DFT results

* gaseous Hf(OH)2I2: ωB97X-D3(BJ) dipole moment 3.77 D
* gaseous Nb(CH3CH(CH3)O)I4: ωB97X-D3(BJ) dipole moment 4.73 D
* gaseous TaH2(NH2)Cp2: ωB97X-D3(BJ) dipole moment 2.02 D
* gaseous Ga2(C11H23NO3)2(Me)2 (C11H23NO3 has SMILES COCCN(CC(C)(C)[O-])CC(C)(C)[O-]), from the crystal with space group P-1, 1 formula unit per primitive cell, hypothetical packing copied from the Al analogue: rev-vdW-DF2 dipole moment 0.00 D, ⟨Ga–O⟩ 1.950 angstrom, ⟨Ga–C⟩ 1.973 angstrom, ⟨Ga–N⟩ 2.377 angstrom